Calculated properties

Q: What does PBEsol give for a 2D form of TiVO4 (strained +0.8% along both in-plane axes)?
A: The workfunction is 6.2 eV.

Q: What does PBEsol give for a sheet of ZrSnS2Se2 (remark: doubtful)?
A: The workfunction is 6.0 eV.